DFT results

Task: estimate the PBEsol result for HfO₂ in the polar orthorhombic phase (space group Pca2_1, No. 29) with uncompensated V_O on 1.56% of O sites (sharing the in-plane lattice of the polar phase's (001) film at 0% biaxial strain, in the orientation where its own energy is lowest, Hf₃₂O₆₃ computational cell) (remark: not checked against measurements).
Answer: energy difference from the polar Pca2_1 film, E − E_film(Pca2_1) 0.0 meV per formula unit

Q: What does PBEsol give for polar orthorhombic (Pca21) Hf0.5Zr0.5O2 with Ga on 3.12% of the cation sites and P on 3.12% of the cation sites (stress-free, one quasi-random Hf15Zr15GaPO64 cell)?
A: The εr^S (static, mean) is 25.1, the κ along the long axis a (static, fixed strain) is 21.1, the b-axis static k value at fixed strain is 26.7 and the εc at fixed strain (static, polar axis) is 27.7.

Q: What does HSE06 give for a Ta-on-Zn substitution in cubic ordered ZnSe₀.₂₅S₀.₇₅ (space group P4̄3m, No. 215) (ordered alloy)?
A: The d_min(Ta–S), q = -1 is 2.43 Å and the Ta dopant offset from the lattice site at q = -1 is 0.37 Å.

Task: estimate the HSE06 on r2SCAN geometries result for GaAs:Sn (F-43m, [Sn] = 1.4×10²¹ cm⁻³, 6.25% of the As sublattice) (periodic dopants in charge state q = 0, undoped lattice parameters from r2SCAN, w/o SOC) (remark: not checked against measurements).
Answer: hole Fermi energy Ev − EF of the undoped host at equal hole density in the rigid-band approximation 0.354 eV and Fermi-level density of states N(EF) for the same number of holes in rigid host bands 6.2e+21 per eV per cm³

Q: What does TASK on r2SCAN geometries give for diamond (Fd-3m) with N on 3.12% of the C sites (5.5×10²¹ cm⁻³) (periodic array of neutral dopants, at the undoped r2SCAN lattice, site symmetry 3m, no spin-orbit coupling) (remark: not checked against measurements)?
A: The calculated average majority-spin in-gap impurity band energy relative to the VBM is 2.26 eV, the calculated low-energy edge of the spin-majority impurity band (IB) in the forbidden gap, measured from the VB top is 1.79 eV, the calculated upper limit of the majority-spin band of impurity gap states above the valence-band maximum (VBM) is 2.62 eV, the occupied fraction of the impurity-derived majority-spin gap states is 100 %, the dopant (N) contribution to the spin-majority defect band in the gap is 27 % and the weight on the first coordination shell of N of the majority-spin impurity band (IB) within the bandgap is 47 %.

Q: What does harmonic transition-state theory on optB88-vdW//rev-vdW-DF2 give for the cleavage of adsorbed SiH₂SiH₂ into 2 surface-bound SiH₂ fragments on the Si-terminated (210) facet of HfSi (unit cell with b < c < a) (remark: the same calculation in rev-vdW-DF2 missed its lab check on barriers)?
A: The lg(k_fwd/s⁻¹) at 200 °C is 4.0, the lg(k_fwd/s⁻¹) at 300 °C is 5.5, the lg(k_fwd/s⁻¹) at 400 °C is 6.7 and the log10(k_rev/s⁻¹) at 300 °C, per site at unit coverages is 6.8.

Q: What does r2SCAN+rVV10 give for a (110) superlattice of perovskite SrTiO3 and SrHfO3 (2 and 2 cation planes in turn, stress-free, space group Pc) (remark: not checked against measurements)?
A: The O-projected weight of the valence band edge is 0.96, the titanium character of the conduction-band-edge states is 0.83, the hafnium character of the conduction-band-edge states is 0.09 and the oxygen character of the conduction-band-edge states is 0.05.

Task: estimate the HSE06 ΔSCF on r2SCAN+rVV10 geometries result for a Si atom (in I2Si; bonded to 2 I, and to 2 O of the surface) of the adsorbed product of the step O-H* + O-SiI3* → (O)2SiI2* + HI (earlier: SiI4 binds at O-H and loses I as HI) on amorphous SiO2 with 4.1 OH per nm² (coverage 0.69 per nm²) (remark: not checked against measurements; one small patch, and a learned potential made the glass; the surface is metastable, as it has a lower form; the product may have lower forms).
Answer: silicon 2p3/2 core-electron binding energy shift (ΔCEBE) from Si bonded to 4 I in gaseous SiI₄ 0.05 eV